Simulation summary

bixbyite indium oxide, germanium on the indium site paired with magnesium on the indium site, charge +1, spin 1/2, on the In site with 6 O at a mean 2.18 Å and the In site with 6 O at a mean 2.19 Å, about C1 symmetry, nucleus: Ge with 6 O at 1.91 to 1.98 Å, part of the defect, 5.12 Å from the atom with the most spin / PBEsol on HSE06 geometries (remark: a lower, rearranged state exists) / nuclear quadrupole coupling constant CQ of ⁷³Ge: -10.8 MHz / spin density integrated over the atom's Voronoi cell: 0.000 electrons
HF attack on a SiH₂(GeH₃)-GeH₃ cluster representing SiGe with Si–Ge bond rupture in aqueous medium, no further explicit waters, etchant at 1 mol/L, direct path with no adduct / ωB97M-V/C-PCM//B3LYP-D4 (remark: this method missed its lab check; ωB97M-V's barriers for Ge and SiGe are far above those from measured etch rates) / maximum Gibbs energy rise from the reactants or any minimum to a later transition state at 25 °C: 199.8 kJ mol⁻¹ / decadic logarithm of the Eyring–Polanyi rate per bond in s⁻¹ at 25 °C with etchant at 1 mol dm⁻³: -22.2
monoclinic HfO2 in P21/c, Lu on Hf's site next to Lu on Hf's site, net spin 1 μB at charge +1 and 0 μB at charge 0 / r²SCAN (remark: one charge would lose its carrier to a band; such values missed their lab check) / effective phonon energy ħΩ in charge state +1, along the +1/0 configuration coordinate: 17 meV / reorganization energy in charge state 0, from the optimized geometry of charge state +1: 0.82 eV / mean number of phonons emitted (Huang–Rhys factor) on relaxing in charge state 0 from the charge +1 geometry: 25 / effective phonon energy ħΩ in charge state 0, along the +1/0 configuration coordinate: 24 meV / emission FWHM at 0 K for electron capture in charge state +1: 0.46 eV
antimony telluride (Sb₂Te₃), recoil event initiated on the antimony sublattice, tetradymite structure, bonded to 6 Te, 140-atom cell at 0 K, at r2SCAN+rVV10's lattice, kicked along [-1 0.39 0.61 0.14], 19° from pointing at a bonded neighbour, on a line that passes 1.0 Å from the Te atom 2.8 Å ahead / r2SCAN molecular dynamics / peak kinetic energy of any non-PKA atom (18.8 eV recoil): 12.0 eV / peak kinetic energy of any non-PKA atom (20.6 eV recoil): 13.2 eV / peak kinetic energy of any non-PKA atom (24.8 eV recoil): 15.6 eV / peak kinetic energy of any non-PKA atom (27.1 eV recoil): 17.0 eV / peak kinetic energy of any non-PKA atom (29.7 eV recoil): 18.4 eV
initially bare monoclinic ZrO2(-111), then modified (O replaced by 2 Br: 5.3 per nm²), recoil ejection of ZrBr2 from the surface, kick along the outward normal to the group ZrBr2 as a whole, which has 2 Zr-O and 2 Zr-Br bonds to the surface and whose Zr lies 1.93 Å below the highest atom, 1.33 nm² cell at 0 K, one trajectory after a recoil of 12.04 eV / r2SCAN molecular dynamics (remark: may be off, as the trajectory didn't conserve energy well) / angle of its flight from the normal (as the fragment of 1 Zr, 3 Br and 1 O comes clear): 20 degrees / kinetic energy of its lateral motion (as the fragment of 1 Zr, 3 Br and 1 O comes clear): 0.34 eV / kinetic energy of its rotation and vibration (as the fragment of 1 Zr, 3 Br and 1 O comes clear): 0.95 eV / kinetic energy of the slab (as the fragment of 1 Zr, 3 Br and 1 O comes clear): 2.22 eV / largest displacement in the slab (as the fragment of 1 Zr, 3 Br and 1 O comes clear): 2.10 Å
ordered Hf₀.₅Zr₀.₅O₂ in P1̄, No. 2, platinum on the hafnium site, an ordered alloy, with the pure elements as reservoirs / HSE (remark: a hybrid suits this metal reservoir poorly; not checked against measurements) / defect formation energy at the valence band maximum (q = -4): 25.79 eV
Pca2₁ Hf₀.₅Zr₀.₅O₂ with 12.5% Ce on the cation sites, (001) film at +2% biaxial strain, one quasi-random Hf14Zr14Ce4O64 cell, uniform polarization reversal with the polar and spacer layers swapping roles / r2SCAN+rVV10 (remark: this method missed its lab check; the path passes a structure below both polar states; real films switch at far lower fields) / forward-switching intrinsic Ec, from the steepest gradient of the energy–polarization path: 12.8 MV/cm / ideal coercive field from the steepest point of the switching energy profile, backward: 14.4 MV/cm
Zn2SnO4 (P4122) with Ta on 12.5% of the Zn sites (3.1×10²¹ cm⁻³), periodic array of neutral dopants, site beside 6 O, at the undoped r2SCAN lattice, site symmetry 1, no spin-orbit coupling / HSE06 on r2SCAN geometries (remark: not checked against measurements) / computed band centre of the majority-spin Ta d impurity band in the band gap above the VBM: 3.65 eV / computed lower edge of the majority-spin in-gap Ta d band relative to the VBM: 3.53 eV / computed upper edge of the majority-spin Ta d in-gap level relative to the VBM: 3.73 eV / filling fraction of the majority-spin Ta d state in the bandgap: 100 % / Ta character of the majority spin in-gap Ta d level: 73 %